Calculated properties

DFT (PBE) run on RuCuAl4(101) surface in P4/mmm, tetragonal, d_slab = 13.4 Å (remark: doubtful: it includes the strain energy of another functional's geometry) finished: γ_surf = 1.21 J/m^2
DFT (PBE) run on ordered Mg0.25Zn0.75O in P3m1, trigonal, nitrogen atom occupying an oxygen lattice site (N_O) (site 1 of 4), site fraction 1/16 finished: length of lattice vector a = 3.288 Å, unit-cell edge length c = 10.56 Å, average distance from the dopant site to its 4 nearest neighbors = 1.987 Å, volume change per atom = 0.117 %
MACE-MPA-0+D3(BJ) (machine-learned potential) run on 1T-HfS2, atomically thin sheet, 1 layer thick finished: ΔHf = -1.61 eV atom⁻¹
MACE-MPA-0 (machine-learned potential) run on RuIrO4 in P-42_1m, tetragonal finished: ΔHf = -1.06 eV atom⁻¹
vdW-DF-cx run on Ag2Al5 in R-3m, rhombohedral, neutral aluminum vacancy (V_Al) (site 1 of 3), supercell of 28 atoms finished: density of states N(E) averaged over approximately EF ± 0.4 eV = 0.323 states/eV per atom
DFT (PBEsol) run on MgNiH3 in Pm-3m finished: atomic volume = 7.3 A^3/atom
rev-vdW-DF2 run on ordered GeS0.5Se0.5 in P2_1/m, monoclinic, atomically thin sheet, number of layers: 4 finished: conduction band minimum below the vacuum level = 3.80 eV
PET-OMat-S (machine-learned potential) run on Sc2GaAl2N5 in Imm2, orthorhombic finished: ΔHf = -1.29 eV atom⁻¹
r2SCAN+rVV10 run on TaW2Mo(001) surface in C2/c, monoclinic, d_slab = 9.0 Å finished: density of states N(E) averaged over approximately EF ± 0.2 eV = 0.617 states/eV per atom
WC run on In3AlGa2P5As in P1, triclinic (remark: doubtful: it includes the strain energy of another functional's geometry) finished: energy relative to the composition-weighted average of In3Ga3P5As and In3Al3P5As in their Cm forms = 0.740 meV per atom
PET-OMat-S (machine-learned potential) run on Li3AgBe4P4 in I4mm, tetragonal finished: ΔHf = -0.47 eV atom⁻¹
rev-vdW-DF2 run on RuPtAl2 in Fm-3m, cubic, gallium atom occupying an aluminum lattice site (Ga_Al), 25% Ga doping finished: density of states N(E) averaged over approximately EF ± 0.4 eV = 0.390 states/eV per atom